r2SCAN+rVV10 predicts that the reaction O-H* + HfI4 → O-HfI3* + HI at a full inhibitor layer of acetic acid (bound by AcOH + OH* → C2H3O2* + H2O; 3.4 per nm²) on a-SiO$_2$ (4.1 OH/nm²) (1.45 nm² cell) (remark: not checked against measurements; a higher saddle may lie on the way; an unconfirmed saddle; one patch of a glass that a learned potential made; the slab has a lower form) has an energy of the transition state with respect to the separated reactants of -0.82 eV, an activation barrier from the adsorbed state of 0.69 eV and a transition-state energy difference between the inhibited and uninhibited surfaces (inhibited − uninhibited, each at its best site) of -0.01 eV.
ωB97M-V//r2SCAN+rVV10 predicts that the reaction Ru(chd)(CO)3 → Ru(chd)(CO)2* + CO (Ru(chd)(CO)3 = tricarbonyl(1,3-cyclohexadiene)ruthenium) on H-passivated Si(100)-2×1 with each dimer atom bonded to one H (1.18 nm² cell) (remark: not checked against measurements) has a reaction energy with the products still adsorbed, referenced to the separated reactants of -0.06 eV, a ΔE$_{rxn}$ (separated reactants → separated products) of 0.10 eV and a desorption energy of the gaseous by-product of 0.16 eV.
HSE06-D3//r2SCAN+rVV10 predicts that H$_2$S on an a-HfO$_2$ slab with a surface density of 6.7 F per nm² (coverage 0.84 per nm², intact) (remark: not checked against measurements; one small patch, and a learned potential made the glass; the surface is metastable, as it has a lower form) has an E$_{slab}$+ads − E$_{slab}$ − E$_{ads}$,free of -0.90 eV.
LAK with a full core hole on r2SCAN geometries gives an O atom (neighbours Ga at 1.89 Å (which has 4 O), Ga at 2.04 Å (5 O), Zn at 2.08 Å (4 O), Zn at 2.16 Å (4 O); 3.71 Å from the defect) at an O vacancy (charge +2; the missing O was bonded to 1 Ga and 2 Zn; nearest metals Zn at 2.3 Å, Zn at 3.0 Å, Ga at 3.4 Å, Zn at 3.5 Å and Ga at 3.6 Å) in a-InGaZnO$_4$ (remark: such values missed their lab check; a learned potential made the glass; includes a lasting rearrangement of the glass) an E$_{onset}$(with defect) − E$_{onset}$(without defect) for the same atom's O K-edge absorption of 0.08 eV and a shift in the center of gravity of the O K-edge absorption relative to the same atom without the defect of 0.04 eV.
r2SCAN+rVV10 gives the reaction MoCl5 → MoCl4* + Cl* at a full inhibitor layer of bis(dimethylamino)dimethylsilane (bound by SiMe2(NMe2)2 → SiC6H17N2* + ½ H2; 1.9 per nm²), less one molecule per cell, on bare Ru(0001) slab (1.57 nm² cell) (remark: not checked against measurements) an energy of the transition state with respect to the separated reactants of -6.08 eV, an activation barrier from the adsorbed state of 0.11 eV, a transition-state energy difference between the inhibited and uninhibited surfaces (inhibited − uninhibited, each at its best site) of -0.26 eV and a reaction energy with the products still adsorbed, referenced to the separated reactants of -6.44 eV.
rev-vdW-DF2 gives the reaction HCOOH* → COOH* + H* on Mo(110) precovered with 2.7 CH2CHCH2 per nm² (1.12 nm² cell) a C-H bond length in the transition state (breaking bond) of 1.41 Å, an absolute value of the transition-state imaginary frequency, frozen slab of 518 cm^-1, a q$_{Bader}$(ads) at the TS of -1.04 e and a ZPVE correction to the forward barrier height of -0.13 eV.
RPA@PBEsol//r2SCAN+rVV10 predicts that adsorbed SiH$_4$ on bare Cu(100) (coverage 0.99 per nm², intact) (remark: not checked against measurements; the RPA's k-mesh may be too coarse; at best metastable, as a reacted form is lower in r2SCAN+rVV10) has an E$_{slab}$+ads − E$_{slab}$ − E$_{ads}$,free of -0.12 eV.
DFT (PBEsol) gives a 6-atom Sn cluster on Ta(110) (lowest form found, unreacted with the surface) (remark: the same calculation in r2SCAN+rVV10 missed its lab check) an E$_b$ = [n E$_{adatom}$/slab − E$_{cluster}$/slab − (n − 1) E$_{slab}$]/n of 0.35 eV, an energy required to detach a single atom from the cluster onto the bare surface as an isolated adatom of 0.44 eV, a dissociation energy into adsorbed 4-atom and 2-atom clusters of 0.28 eV and a dissociation energy into adsorbed 3-atom and 3-atom clusters of 0.46 eV.